The (001) surface of SrSeO3 (space group P21/m) was studied in band alignment in G0W0 (on r2SCAN's bands) (remark: about 0.5 eV more on a face of like energy), where its ionisation potential of the most stable crystal face from one-shot GW equals 7.31 eV and its one-shot GW electron affinity at the most stable facet equals 0.95 eV.
La4Ga6O15 (100) (space group #46) was studied in band alignment in G0W0 (on r2SCAN's bands), where its ionisation potential of the most stable crystal face from one-shot GW equals 7.61 eV and its one-shot GW electron affinity at the most stable facet equals 2.31 eV.
Sr4Hf3Si(BO3)8 (01-12) (space group #148) was studied in band alignment in G0W0 (on r2SCAN's bands), where its ionisation potential of the most stable crystal face from one-shot GW equals 8.83 eV and its one-shot GW electron affinity at the most stable facet equals 0.73 eV.
Within band alignment in G0W0 (on r2SCAN's bands), KLa(O2)2 (100) (space group #12) is found to have an ionisation potential of the most stable crystal face from one-shot GW of 6.72 eV and a G0W0 electron affinity of 0.77 eV.